DFT results

Compound	Space group	Case	Theory	Result
tetragonal In4AsPBi2	No. 82	+1.5% biaxial strain in the (001) plane	N12	volume 32.5 Å³ per atom
monoclinic Ga4AlAs3N2	No. 5	at 12 GPa	PBEsol	volume 15.5 Å³ per atom
SrMgInZn	R3m	-	WC	energy of formation -0.21 eV per atom
tetragonal V2Nb2CN3	No. 99	-	PBEsol	density of states within about 0.2 eV of the Fermi level 0.705 states/eV per atom